First-principles data

compound & space group & case & functional & remark & result \\
\hline
COSe & R3m & +1.5% (10$\bar{1}$0) biaxial strain & LDA & without LO-TO splitting & ω$_{max}$(Γ) 1985 cm^-1 \\
RuCuP & F$\bar{4}$3m & - & GGA-PBEsol & - & bulk elastic modulus 210 GPa \\